Computed values

crystal	symmetry	functional	absolute ratio of negative- to positive-Grüneisen mode contributions to thermal expansion at 300 K, calculated with r²SCAN [%]	mean linear thermal expansion coefficient at 300 K within the full quasi-harmonic approximation (r2SCAN) [10⁻⁶/K]
MgCo2O4	P4122, tetragonal	DFT (r2SCAN)	0.00	6.1